Calculated properties

With PBEsol, we obtain for Ba2LaTaO6 (R-3) (uniaxial strain ε = +1.6% along [1-100]) (remark: doubtful: the cells may differ in a second way, such as a distortion that only some of them made, so their differences needn't come from the stated change) a tension-positive uniaxial stress of 1.699 GPa.